Within hybrid DFT (HSE06), tetragonal Hf4NiAl(101) surface [P4/mcc, no. 124] (4.1 Å slab) is found to have an electronic DOS in a window of about ±0.2 eV centered on the Fermi energy of 0.532 states/eV per atom.
A V_Ca× center in monoclinic Ca2Nb3O8 [C2/m, no. 12] (26-atom simulation cell) was studied in hybrid DFT (HSE06), where its electronic DOS in a window of about ±0.4 eV centered on the Fermi energy equals 0.002 states/eV per atom.
Within DFT (r2SCAN), a neutral Sn interstitial in Pd3Sn2S2 [I213] (28-atom cell) is found to have a maximum host-atom displacement of 2.437 Å.
rhombohedral Ti2WMoC4 [R3m, no. 160] was studied in DFT (r2SCAN), where its E_f equals -0.51 eV/atom.
An ultrathin sheet of triclinic YPSe4 [P-1, no. 2] (1-layer-thick film) was studied in HISS, where its computed minimum direct energy gap equals 2.862 eV and its directional harmonic mean hole mass ⟨1/mh*⟩⁻¹ equals 1.194 m0.
A Ti_Nb center in triclinic Cu3Nb2O8 [P-1, no. 2] (substitution level 1/4) was studied in DFT (r2SCAN) (remark: not the ground state), where its energy of substitution equals 0.54 eV.
An Ag_Cu center in monoclinic Ca4Cu [Cc, no. 9] (substitution level 1/6) was studied in optB88-vdW, where its electronic DOS in a window of about ±0.4 eV centered on the Fermi energy equals 0.948 states/eV per atom.
A Pd_Ag center (14-fold site) in tetragonal SrAg6Sn2 [P4/mmm, no. 123] (substitution level 1/24) was studied in GAM, where its electronic DOS in a window of about ±0.4 eV centered on the Fermi energy equals 0.344 states/eV per atom.
Within optPBE-vdW, a Hg_Al center in hexagonal Mg6ZnAl [P-6m2, no. 187] (substitution level 1/6) is found to have an electronic DOS in a window of about ±0.4 eV centered on the Fermi energy of 0.365 states/eV per atom.
A Mg_Zn× center in rhombohedral Mg2CoZn3 [R-3m, no. 166] (24-atom simulation cell) was studied in DFT (r2SCAN), where its mean radial displacement of the defect's first coordination shell (positive outward) equals 0.040 Å and its maximum host-atom displacement equals 0.056 Å.
tetragonal GdVO4(100) surface [I41/amd, no. 141] (10.8 Å slab) was studied in DFT (r2SCAN), where its net magnetic moment μ equals 1.17 μ_B/atom.
PdNi2Si4 [R-3m] was studied in DFT (PBEsol) (remark: doubtful), where its electronic DOS in a window of about ±0.4 eV centered on the Fermi energy equals 0.268 states/eV per atom.
An Al_Ge center in monoclinic GeSi4C4Sn [Cm, no. 8] (substitution level 1/5) was studied in DFT (PBEsol), where its electronic DOS in a window of about ±0.4 eV centered on the Fermi energy equals 0.096 states/eV per atom.
Hf2Ni2GaBi [I-42d] was studied in r2SCAN+rVV10, where its atomic volume equals 18.1 Å³ per atom.
orthorhombic WTi2VO8 [Cmmm, no. 65] was studied in optPBE-vdW (remark: not the ground state), where its electronic DOS in a window of about ±0.4 eV centered on the Fermi energy equals 0.476 states/eV per atom, its electron spin polarization in an energy window around EF equals 46.95 % and its maximum spin magnetic moment on a single atom equals 1.933 μB.
Within DFT (r2SCAN), Al substituting for Mg in MgLaNO [Pmc21] (1 in 8) is found to have an energy of substitution of -0.26 eV.
A V_Cu× center in trigonal Sr3Cu2Fe2As4 [P-3m1, no. 164] (33-atom simulation cell) was studied in DFT (PBEsol), where its electronic DOS in a window of about ±0.4 eV centered on the Fermi energy equals 0.562 states/eV per atom, its electron spin polarization in an energy window around EF equals -34.77 %, its net spin magnetic moment per cell equals 13.39 μB and its maximum spin magnetic moment on a single atom equals 2.173 μB.
Within DFT (r2SCAN), a neutral Zn vacancy in ZnTa2N4 [Fd-3m] (28-atom cell) is found to have a mean radial displacement of the defect's first coordination shell (positive outward) of 0.086 Å and a maximum host-atom displacement of 0.088 Å.
Within TM, monoclinic Zr4AsSeS4 [Cm, no. 8] is found to have an electronic DOS in a window of about ±0.4 eV centered on the Fermi energy of 0.424 states/eV per atom.
Within HSE12, tetragonal HfTa5Mo4(110) surface [P4/mmm, no. 123] (6.8 Å slab) (remark: doubtful: it includes the strain energy of another functional's geometry) is found to have an E_surf of 2.81 J m⁻².
orthorhombic W2B3(100) surface [Imm2, no. 44] (9.1 Å slab) was studied in PET-OMAD-S (machine-learned potential), where its E_surf equals 3.48 J m⁻².
Cl substituting for C in Hf3CSb [Cmcm] (1 in 6) was studied in DFT (PBEsol), where its electronic DOS in a window of about ±0.4 eV centered on the Fermi energy equals 0.402 states/eV per atom.
Within r2SCAN+D3(BJ), a Ga_Hg center in rhombohedral Cd2HgZnTe4 [R3m, no. 160] (substitution level 1/4) is found to have an energy of substitution of 0.36 eV.
Within DFT (PBEsol), a neutral N vacancy (site 1 of 2) in Al5N4P [I-4m2] (50-atom cell, from the pure elements) is found to have a defect formation enthalpy ΔHf of 4.65 eV.
Within DFT (r2SCAN), a neutral Rb vacancy in Rb2PdF3Cl [Amm2] (28-atom cell) is found to have a mean radial displacement of the defect's first coordination shell (positive outward) of 0.166 Å and a maximum host-atom displacement of 0.256 Å.
trigonal IrCo3Ni2(11-20) surface [P3m1, no. 156] (6.4 Å slab) was studied in HISS (remark: doubtful: the run may have ended in a false, metastable or unconverged electronic or spin state), where its net magnetic moment μ equals 1.39 μ_B/atom.
zircon-type LuCrO4(110) surface (7.4 Å slab) was studied in hybrid DFT (HSE06) (remark: doubtful: it includes the strain energy of another functional's geometry), where its E_surf equals 0.82 J m⁻².
tetragonal AgAlO2(110) surface [I-42d, no. 122] (5.2 Å slab) was studied in DFT (r2SCAN), where its electron affinity (EA) equals 4.14 eV.
A neutral Nb vacancy in NbPd6Zn [P4/mmm] (32-atom cell) was studied in r2SCAN+rVV10, where its electronic DOS in a window of about ±0.4 eV centered on the Fermi energy equals 0.737 states/eV per atom.
A Ti_Al× center in tetragonal LaTiAlGe2 [I-4m2, no. 119] (25-atom simulation cell) was studied in hybrid DFT (HSE06), where its electronic DOS in a window of about ±0.4 eV centered on the Fermi energy equals 0.513 states/eV per atom.
A He_i× center in trigonal VBr2 [P-3m1, no. 164] (27-atom simulation cell) was studied in HSE06+D3(BJ) (remark: not the ground state), where its computed largest eigenvalue gap in the neighborhood of the Fermi level equals 3.812 eV, its computed energy gap between occupied and unoccupied states equals 3.812 eV, its net spin magnetic moment per cell equals 27 μB and its maximum spin magnetic moment on a single atom equals 2.736 μB.
Within DFT (PBEsol), tetragonal RhPt4 [I4/m, no. 87] is found to have an E_f of -0.01 eV/atom.